{"formula": "Zn2SnSiN4", "sg": "Pc", "case": "(010) surface", "xc": "r²SCAN", "ionization potential (IP) [eV]": 5.10}
{"formula": "Sr(NO3)2", "sg": "P21/c, monoclinic", "case": "(001) slab", "xc": "r2SCAN+rVV10", "ionization potential (IP) [eV]": 8.05}
{"formula": "tetragonal scheelite BiVO4", "case": "(001) slab", "xc": "r2SCAN+rVV10", "ionization potential (IP) [eV]": 7.46}
{"formula": "LiMgOF", "sg": "P4/mmm, tetragonal", "case": "(110) slab", "xc": "r²SCAN", "ionization potential (IP) [eV]": 4.83}